First-principles data

α-cristobalite SiO2 (101) with silanol number αOH = 4.9 nm⁻² (single silanols), Si atom (in C4H12NOSi; bonded to H, O and N, and to O of the surface) of the adsorbed product of the step O-SiH2(NEt2)* + N2O → O-SiH(NEt2)(OH)* + N2 (earlier: SiH2(NEt2)2 binds at O-H and loses NEt2 as HNEt2), θ = 0.61 nm⁻²
functional: HSE06 ΔSCF on r2SCAN+rVV10 geometries
remark: its lab check passed, but had no case like this; the product may have lower forms
core-level Si 2p3/2 binding energy (from the vacuum level of the adsorbate-free surface, calibrated to one measured line): 107.61 eV
core-level Si 2p3/2 binding-energy shift (relative to the substrate's own line): -1.08 eV

gas-phase insertion pathway from BCl3 + SiCl2 to BCl2SiCl3
functional: PW6B95-D3(BJ)//ωB97X-D3(BJ)
remark: the same calculation in ωB97M-V missed its lab check on activation energies
activation enthalpy at 298 K (from separated reactants, singlet path): -0.1 kJ/mol

Si(001)-(2×1) with SB steps having rebonded edges and H passivation away from the reaction site, reaction Cl* + H* → HCl(g) (recombinative desorption) at the two atoms of the upper terrace's last dimer (Si-Cl and Si-H), surface cell area 4.73 nm²
functional: transition-state theory on r2SCAN+rVV10
remark: this method missed its lab check on barriers; a bare dimer is flat rather than buckled in some state; the products lie above the transition state
log10 of the rate constant of crossing the barrier in s⁻¹ (400 °C): -6.3
log10 of the rate constant of crossing the barrier in s⁻¹ (600 °C): -1.7
log10 of the rate constant of crossing the barrier in s⁻¹ (800 °C): 1.2
log10 of the rate constant of crossing the barrier in s⁻¹ (1000 °C): 3.2

gas-phase dissociative ionization e⁻ + Mg(iPr-amd)2 → Mg(iPr-amd) + iPr-amd⁺ (rearranged) + 2 e⁻, iPr-amd: N,N'-diisopropylacetamidinato
functional: r2SCAN-D4//ωB97X-D3(BJ)
remark: not checked against measurements
thermochemical threshold energy at 0 K: 10.04 eV